DFT results

At the r²SCAN level, Be on Al's site in wurtzite AlN [P63mc] (charge -1) (remark: such values missed their lab check) shows a N 1s binding-energy shift from the defect-free crystal in the initial-state approximation (average of 4 atoms 1.8 Å from the defect center) of -0.95 eV and a ΔE_B(N 1s) w.r.t. perfect bulk (initial-state approx., 1 atom, 3.1 Å from defect center) of -0.62 eV.
According to PBEsol, Al- and Nb-codoped o-HfO₂ (Pca2₁), Al at 6.25% and Nb at 6.25% of the cation sublattice (Hf₂₈Al₂Nb₂O₆₄ SQS supercell, one configuration, matched to the polar phase's (001) plane at +2% biaxial strain, own lowest-energy orientation) (remark: not checked against measurements) has a shortest cell edge in the pseudocubic setting of 4.932 Å, an intermediate pseudo-cubic cell parameter of 5.080 Å and a largest pseudocubic lattice parameter of 5.335 Å.
At the harmonic transition-state theory on optB88-vdW//rev-vdW-DF2 level, the reaction MoH2(EtCp)2* → MoH2(EtCp)* + (EtCp)* on Mo(110) precovered with 9.1 CO per nm² (slab area 1.75 × 10⁻¹⁴ cm² per cell) (remark: the same calculation in rev-vdW-DF2 missed its lab check on clean surfaces' barriers; an adsorbate's ring lies on the surface, and has nearly left its metal; an adsorbed state may be short-lived; the barrier may be far too high, as the path may not begin at the reactant's lowest pose; the barrier may be far too high, as the top wasn't joined to the reactant; no saddle, as the path falls straight to the products; may be too fast, as any rise to the separated fragments isn't counted) shows a log10 of the forward rate constant in s⁻¹ at 200 °C of 2.6, a log10 of the forward rate constant in s⁻¹ at 300 °C of 4.3 and a log10 of the forward rate constant in s⁻¹ at 400 °C of 5.5.
At the DD-PBE0 on HSE06 geometries level, an In antisite on the P site in zinc-blende InP (charge 0, spin 1, about C3v symmetry, nucleus: In with 3 P at 2.56 to 2.57 Å and 1 In at 2.65 Å, 2.65 Å from the atom with the most spin) shows a Voronoi spin population of the atom of 0.006 electrons.
At the optB88-vdW//rev-vdW-DF2 level, the reaction Sc(Me-amd)3(g) + SiH4(g) → ScSi(s) + 3 C2H4(g) + 6 HCN(g) + 13/2 H2(g) (Me-amd: N,N'-dimethylacetamidinate) (remark: this method missed its lab check, putting depositions too far uphill) shows a reaction energy without zero-point or thermal corrections of 14.23 eV, a reaction free energy ΔG(T = 200 °C, p_i = 1 bar for each gas) of 3.43 eV, a reaction free energy ΔG(T = 300 °C, p_i = 1 bar for each gas) of 1.54 eV and a reaction free energy ΔG(T = 400 °C, p_i = 1 bar for each gas) of -0.36 eV.
According to optB88-vdW//rev-vdW-DF2, the reaction CNH* → CN* + H* on Pt(111) (remark: not checked against measurements) has a reaction energy relative to isolated adsorbed species, without coadsorbate interactions of 0.63 eV.
According to r2SCAN on r2SCAN+rVV10 geometries, a surface W atom (bonded to 10 W, and to N and Sn of the adsorbate; 0.2 Å above the adsorbate-free surface's top heavy atom; one of 2 alike) beside intact adsorbed Sn(NMe2)4 on clean W(110) (coverage 0.88 × 10¹⁴ cm⁻²) (remark: at best metastable, as a reacted form is lower) has a ground-state partial charge on W from Bader analysis of 0.26 e and a final-state Bader charge of W, including the core-hole charge of -0.33 e.
At the TASK on r2SCAN+rVV10 geometries level, a wurtzite-phase AlN (0001) layer between two grounded Ru (0001) contacts (8 cation planes thick, hcp Ru strained to fit the film, abrupt single-domain model, with 1 N added for each outermost cation at its top interface, polarized away from the top interface) (remark: the same calculation in HSE06 missed its lab check) shows an E_C − E_F at the interface that the polarisation points away from of 4.21 eV, a φ_Bn at the interface where P points from the film into the electrode of 4.04 eV, a Schottky barrier for holes Φ_Bp (P away from the contact) of 1.80 eV and a Φ_p (P pointing toward the interface) of 1.97 eV.
According to HSE06 on r2SCAN geometries, an O atom (bonded to 1 In and 2 Zn; 3.11 Å from the defect) at interstitial H (charge -1; as H on metal; nearest metals Zn at 1.7 Å, Zn at 1.8 Å, Zn at 1.9 Å, Ga at 3.5 Å and In at 3.5 Å) in non-crystalline In–Ga–Zn oxide with [In]:[Ga]:[Zn] = 2:1:3 (remark: such values missed their lab check; a learned potential made the glass; usually not the lowest form at this charge; includes a lasting rearrangement of the glass) has a ¹⁷O quadrupolar coupling constant C_Q of 4.68 MHz.
At the PBEsol on r2SCAN geometries level, a recoiling Ga atom in GaP [F4̄3m] (one 35.7 eV recoil event along [1 1 0.17] in a 144-atom cell at 0 K, 4-fold coordinated by P, launched 28° from the vector to a bonded neighbour, initial line of flight passing 0.5 Å from the Ga atom 3.8 Å ahead) (remark: not checked against measurements; the atoms were still rearranging at a trajectory's end) shows an E_stored (relaxed defect configuration) of 6.77 eV.
According to LC-ωPBE-D3(BJ)/SMD//B3LYP-D4, rupture of the Si–O linkage of SiH(CH₃)₂–OSiH₃ by aqueous HF, as a cluster model of a silylated oxide or low-k film (3 additional explicit water molecules, 1 M etchant, associative mechanism) (remark: this method missed its lab check; the change with temperature is unreliable) has a log10 k (Eyring, per bond, k in s⁻¹, 80 °C, 1 M etchant) of -1.6.
At the r²SCAN level, an O atom (bonded to 1 Ga and 3 Zn; 3.48 Å from the defect) at interstitial H (charge -1; as H on metal; nearest metals Zn at 1.7 Å, Zn at 1.7 Å, Zn at 2.8 Å, Zn at 3.1 Å and Ga at 3.2 Å) in a-GaZnO (Ga:Zn = 1:1) (remark: such values missed their lab check; a learned potential made the glass; usually not the lowest form at this charge) shows a ¹⁷O quadrupolar coupling constant C_Q of 2.56 MHz and an asymmetry parameter η of the electric field gradient tensor of 0.67.
According to HSE06, substitutional Nb on the Al site in sapphire (Al₂O₃) (M_tot = 0 μ_B at q = +2, M_tot = 1 μ_B at q = +1) has a (2+/+) double donor level above the valence band of 3.57 eV and a (2+/+) double donor level below the conduction band of 4.54 eV.
According to rev-vdW-DF2//r2SCAN+rVV10, the reaction Al(N2H4)* + 3 F* → Al vacancy + AlF3(N2H4)(g) at a top Al atom (originally bonded to 6 F) on 6-fold site of α-AlF₃(011̄2) (periodic surface cell, 1.92 nm² in area) (remark: not checked against measurements; a state may be metastable) has a ΔE_des of the etch product of 5.53 eV.
At the r²SCAN level, magnesium at the coincidence interface of iridium (111) with silicon-terminated 3C-SiC(111) (site of lowest segregation energy, one solute atom per 0.77 nm², near-coincidence match of 4:3 surface cells, in-plane rotation 30°, misfit accommodated by straining SiC 1.9% and 1.9%) (remark: an idealized interface, with no sites tried inside the SiC) shows a d_min(Mg-C) at the Mg solute of 2.58 Å, a d_min(Mg-Ir) at the Mg solute of 2.67 Å, a d_min(Mg-Si) at the Mg solute of 2.82 Å, a QTAIM charge of the Mg solute of 1.65 e and a volume of the Voronoi polyhedron around the Mg solute of 15.0 Å³.
According to HSE06 on r2SCAN geometries, a Ga atom (bonded to 4 O; 3.43 Å from the defect) at an O vacancy holding one H (charge +1; as H on metal; the missing O was bonded to 2 Ga and 1 Zn; nearest metals Ga at 1.7 Å, Ga at 1.7 Å, Zn at 2.6 Å, Ga at 3.5 Å and Zn at 3.5 Å) in non-crystalline In–Ga–Zn oxide with [In]:[Ga]:[Zn] = 2:3:1 (remark: such values missed their lab check; a learned potential made the glass; includes a lasting rearrangement of the glass) has a NQCC C_Q for Ga-71 of 13.6 MHz.
According to ωB97M-V/SMD//B3LYP-D4, the HF pathway for Si–N cleavage of the SiO_xN_y model cluster Si(OSiH₃)₂(OH)-NHSiH₃ in water (3 additional explicit water molecules, 1 M etchant, associative mechanism) (remark: this method missed its lab check) has an electronic complexation energy (reactant complex minus separated reactants) of -33.2 kJ mol⁻¹.
According to r2SCAN on HSE06 geometries, vanadium (V, which isn't a vacancy) on Si's site next to interstitial F in 4H-SiC [P63mc] (4H polytype, charge -1, spin 1/2, on the hexagonal site of Si, about Cs symmetry, nucleus: C with 3 Si at 1.83 to 1.90 Å and 1 V at 2.03 Å, 2.03 Å from the atom with the most spin, mean of 3 alike) (remark: in a test radical the isotropic part was over 25% off the all-electron value) has a carbon-13 contact hyperfine coupling of -16.6 MHz and a dipolar ¹³C hyperfine coupling constant T (A∥ = a_iso + 2T) of -1.30 MHz.
At the r²SCAN level, Ru substituting for Si at the coincidence interface of Si-terminated CoSi2(111) with N-terminated WC-type TaN(0001) (substituting for Si 1.8 Å from the interface plane, one solute atom per 0.86 nm², matched at 7:12 surface cells, rotated by 10.9°, TaN strained by -2.2% and -2.2%) (remark: not checked against measurements; an idealized interface, with no sites tried inside the TaN; a lower structure may exist; the clean interface may be only metastable) shows a segregation energy relative to a substitutional site in bulk CoSi₂ (negative = favorable segregation) of -0.59 eV.
According to DD-r2SCAN, Zr on Ga's site next to a vacancy of O in β-Ga2O3 [C2/m] (on the Ga site with 6 O neighbours at a mean 2.00 Å and the O site with 3 Ga neighbours at a mean 1.87 Å, net spin 0 μB at charge +1 and 1 μB at charge 0) (remark: the pair isn't bound at some charges; from an extrapolated curve; such values missed their lab check) has an E(q = 0, R_eq of q = +1) − E(q = 0, R_eq of q = 0) of 1.45 eV and an electron–phonon coupling strength (Huang–Rhys factor) in charge state 0, from the geometry of charge state +1 of 48.
According to ωB97X-D3(BJ), the gas-phase oxidative addition Rh(C2H4)2(acac) + HF → RhH(C2H4)2(acac)F (acac: acetylacetonate) has a Hirshfeld partial charge on Rh in the reaction product of 0.46 e.
According to r²SCAN, an interstitial He atom in rutile SnO₂ (most stable configuration on the diffusion path) (remark: not checked against measurements) has a lowest eigenvalue of the elastic dipole tensor in charge state 0 (positive for lattice expansion) of 0.9 eV, an intermediate principal elastic dipole component, charge 0 (sign convention: positive = expansive) of 1.0 eV and a largest eigenvalue of the defect force-dipole tensor at charge 0 (positive when the defect expands the lattice) of 6.3 eV.
According to r2SCAN+rVV10, tetragonal (P42/nmc) Hf₀.₅Zr₀.₅O₂ co-doped with 9.38 at.% Al and 9.38 at.% V (cation basis) (zero stress, one Hf₁₃Zr₁₃Al₃V₃O₆₄ special quasirandom structure (SQS)) (remark: the tetragonal cell is distorted, and is tetragonal only on average) has an ECN of V of 4.5, a mean V bond length of 1.794 Å, an ECN of O of 2.8 and a mean O bond length of 2.034 Å.
According to r²SCAN, hafnium on the zinc site near the interface of a-HfO₂ on a-InGaZn₄O₇ (4.1 Å into the amorphous InGaZn4O7 from interface 1, at a site bonded to 4 O, Fermi level at the VBM of amorphous InGaZn4O7, against hcp Hf and hcp Zn) (remark: one site in one model; not checked against measurements) has a ΔH_f (q = +2) of -7.71 eV.
According to r2SCAN+rVV10, the reaction Si-C + CH3OH → Si-OCH3 + H-C of one molecule with one Si-C bond in amorphous SiOCN network in which 11% of the atoms are hydrogen (simulation cell Si₄₀O₄₀N₁₈C₁₀H₁₄) (single typical site: bond length 1.84 Å, Si under attack with 1 O and 3 C neighbors, departing C with 2 H and 2 Si neighbors and angles to the bond of 105°, 109° and 114°) (remark: this method missed its lab check on reaction energies; the glass is a bond-switching model) has a ΔE_rxn (vs. free molecule + empty glass, negative = favourable) of 0.58 eV.
According to r²SCAN, an O atom (bonded to 3 Ga at 1.87 to 1.91 Å) in a-GaZnO (Ga:Zn = 1:2) (quenched sample no. 3, free of defects) (remark: such values missed their lab check; a learned potential made the glass) has a ¹⁷O quadrupolar coupling constant C_Q of 5.85 MHz and an asymmetry parameter η of the electric field gradient tensor of 0.41.
At the PBEsol on r2SCAN geometries level, interstitial Li diffusion in ZrB₂ [P6/mmm] (remark: not checked against measurements) shows a barrier to migration parallel to the (001) plane of 0.89 eV and an E_m (3D) of 1.84 eV.
At the optB88-vdW//rev-vdW-DF2 level, the reaction Si2H6* → SiH3SiH2* + H* on Si-terminated NiSi2(111) precovered with 15.6 Si per nm² (1.15 nm² cell) (remark: the same calculation in rev-vdW-DF2 missed its lab check on clean surfaces' barriers) shows an intrinsic activation energy of the surface step, from the adsorbed reactant of 0.79 eV and an E_TS − E(gas-phase reactant) of 0.40 eV.
At the RPBE ΔSCF on r2SCAN+rVV10 geometries level, a Si atom (in SiH3; bonded to 3 H, and to Au of the surface) of the adsorbed product of the step SiH4 → SiH3* + H* on clean Au(111) (coverage 0.86 × 10¹⁴ cm⁻²) (remark: not checked against measurements; the real surface's full reconstruction is left out; the product may have lower forms) shows a Si 2p3/2 BE shift from Si with 4 bonded H neighbors in SiH₄ vapor (WF of the adsorbate-free surface added) of -2.82 eV.
According to RPBE//rev-vdW-DF2, Ni(CH2CHCH2)Cp adsorbed on Ni-terminated δ-Ni2Si(100) (axes b < a < c) precovered with 1.9 CH2CHCH2 per nm² (slab area 1.05 × 10⁻¹⁴ cm² per cell) (remark: the same calculation in rev-vdW-DF2 missed its lab check on clean surfaces) has a formation energy against Ni(CH2CHCH2)Cp(g) of 0.56 eV.
At the HSE06 level, substitutional Ta on the Hf site complexed with a vacant O site in HfZrO₄ [Pc] (polar orthorhombic phase, Hf and Zr in alternate (001) planes, charge -2, spin 1/2, on the O site with 1 Hf and 2 Zr at a mean 2.11 Å, about C1 symmetry, nucleus: O with 2 Hf at 2.13 to 2.24 Å and 2 Zr at 2.16 to 2.24 Å, 5.15 Å from the atom with the most spin) shows a principal component of A(¹⁷O) with the smallest absolute value of -6.33 MHz, a principal component of A(¹⁷O) with the second-largest magnitude of -6.50 MHz, a principal component of A(¹⁷O) with the largest absolute value of -10.2 MHz and a core-polarisation term of the isotropic ¹⁷O HFCC of 0.83 MHz.
At the HSE06 on r2SCAN geometries level, an O atom (bonded to 2 In, 1 Ga and 1 Zn; 2.99 Å from the defect) at an O vacancy with one H 2.5 Å away (charge -1; as H on metal; the missing O was bonded to 3 In and 1 Ga; the metals nearest to the vacant site are Ga at 1.6 Å, In at 2.1 Å, In at 2.2 Å, In at 2.4 Å and In at 3.6 Å) in non-crystalline In–Ga–Zn oxide with [In]:[Ga]:[Zn] = 10:1:1 (remark: such values missed their lab check; a learned potential made the glass; the structure isn't a minimum in HSE06; metals trap two of the electrons, and in HSE06 such forms are almost never as stable as charge +1) shows a ¹⁷O quadrupolar coupling constant C_Q of -2.44 MHz.